Formula, Space group, Case, Theory, Remark, Substitution energy E_sub [eV]
MnBiO4, #65, "magnesium substitutional on manganese (Mg_Mn), 1/4 substitution", r2SCAN meta-GGA, -, -0.96
Hf4Zr2C5, R-3m, "Sc substituting for Hf (site 1 of 2), 1 in 12", r2SCAN meta-GGA, doubtful, -0.28
YPdGa2, #63, "tin substitutional on gallium (Sn_Ga), 1/16 substitution", optPBE-vdW, doubtful: it includes the strain energy of another functional's geometry, 0.23
L12 Pt3Al, -, "germanium substitutional on aluminum (Ge_Al), 1/8 substitution", DFT (PBEsol), -, 1.54
D022 tantalum trialuminide, #139, "gold substitutional on tantalum (Au_Ta), 1/9 substitution", HSE06 hybrid DFT, -, 1.90
Ti2Sn, #194, "iron substitutional on tin (Fe_Sn), 1/12 substitution", r2SCAN meta-GGA, -, 1.41
tricalcium tungstate, #148, "sulfur substitutional on oxygen (S_O) (site 2 of 2), 1/24 substitution", DFT (PBEsol), -, 2.99
ScPt2Ag, #139, "cadmium substitutional on silver (Cd_Ag), 1/8 substitution", r2SCAN+SOC, doubtful: it includes the strain energy of another functional's geometry, -0.42